Simulation summary

Within GGA-PBEsol, ScAuGa (P63mc) (remark: doubtful: it includes the strain energy of another functional's geometry) is found to have a formation energy of -0.78 eV per atom.